Calculated properties

Compound; Space group; System; Functional; Calculated bandgap [eV]
InGaS2; R3m; -; PBE+D3(BJ); 0.95
TaSbO5; Pm; -1.5% biaxial strain in the (001) plane; HSE06@PBE; 3.35